First-principles data

Compound, Symmetry, System, Functional, Calculated widest gap in the density of states around EF [eV], Calculated gap between the highest occupied and lowest unoccupied levels [eV]
Na₂CS₃, No. 15, "sodium-site zinc, 1 out of 12", HSE06, 2.063, 0.000